Calculated properties

| Formula | Theory | Remark | Orientationally averaged effective hole mass (harmonic average) [mₑ] |
|---|---|---|---|
| antifluorite potassium telluride | DFT-r2SCAN | doubtful | 2.843 |